Computed values

monoclinic HfO2 [P21/c], Mo on Hf's site / HSE06 hybrid DFT / zero-phonon energy for electron capture at a centre of charge +1: 3.10 eV / Franck-Condon shift d<sub>FC</sub> for capture of an electron by a center of charge +1: 1.07 eV / average phonon energy for electron capture in charge state +1: 81 meV / lower limit on the Huang–Rhys factor for electron capture by a center of charge +1: 13.2 / classical electron capture barrier for charge state +1: 0.95 eV / E<sub>em</sub> (radiative e⁻ capture, initial charge +1): 2.02 eV
A-lanthanum oxide, Y incorporated on the La sublattice (Y<sub>La</sub>), lowest-energy configuration for each charge state / HSEsol (remark: not checked against measurements) / (0/1−) defect level above the top of the valence band: 5.15 eV / pressure coefficient of ε(0/-1) − E<sub>V</sub>: 16 meV/GPa / pressure coefficient of the (0/-1) transition level relative to the conduction band, as depth below the CBM: -15 meV/GPa
PO(OH)⁻ formation by electron attachment to gas-phase PO<sub>2</sub>(OH) with loss of a neutral oxygen atom / B2GP-PLYP-D3(BJ)//ωB97X-D3(BJ) (remark: not checked against measurements) / thermodynamic threshold energy at 0 K: 4.59 eV
electron-induced heterolytic cleavage AlHI<sub>2</sub> → AlI<sub>2</sub>⁺ + H⁻ in the gas phase / PBE0-D3(BJ)//ωB97X-D3(BJ) (remark: not checked against measurements) / thermodynamic threshold energy at 0 K: 9.87 eV
aqueous cleavage of the Si-O bond of Si(CH3)3-OSi(OH)3 (a cluster model of a silylated oxide or low-k film) by H3PO4, 3 extra explicit H2O, [etchant] = 1 M, direct route, no adduct / ωB97M-V/SMD//B3LYP-D4 (remark: this method missed its lab check) / gas-phase electronic contribution to ΔG‡ at 25 °C: -20.1 kJ/mol / implicit-solvent correction to the activation free energy at 25 °C: 60.7 kJ/mol / zero-point energy contribution to the Gibbs free energy of activation at 25 °C: 3.3 kJ/mol / thermal enthalpy contribution to ΔG‡ at 25 °C: -1.4 kJ/mol / activation entropy term −TΔS‡ at 25 °C: 60.3 kJ/mol
aqueous cleavage of the Si-P bond of SiH2(OH)-PH2 (a cluster model of phosphorus-doped silicon) by water, pure water, 3 explicit water molecules added, direct adduct-free alternative to the lowest pathway identified / PBE0-D3(BJ)/SMD//B3LYP-D4 (remark: this method missed its lab check; rough, as a constrained structure stands in for a saddle) / Gibbs energy of activation at 25 °C taken as the largest increase from the reactants or any preceding minimum: 95.1 kJ/mol
non-crystalline Ga<sub>2</sub>O<sub>3</sub>, Ga atom (bonded to 4 O; 3.07 Å from the defect) at an O vacancy (charge 0; the missing O was bonded to 3 Ga; nearest metals Ga at 1.7 Å, Ga at 1.9 Å, Ga at 3.1 Å, Ga at 3.2 Å and Ga at 3.7 Å) / HSE06 on r2SCAN geometries (remark: such values missed their lab check; a learned potential made the glass; includes a lasting rearrangement of the glass) / C_Q(⁷¹Ga): -23.0 MHz
Si<sub>2</sub>H<sub>6</sub>* → SiH<sub>3</sub>SiH<sub>2</sub>* + H* on Rh(111) precovered with 4.0 Cl/nm², A = 1.01 nm² / optB88-vdW//rev-vdW-DF2 (remark: the same calculation in rev-vdW-DF2 missed its lab check on clean surfaces' barriers; any barrier to entering the layer is left out; the saddle is mainly another motion than the bond's breaking) / apparent activation barrier, referenced to the gas-phase reactant: -0.71 eV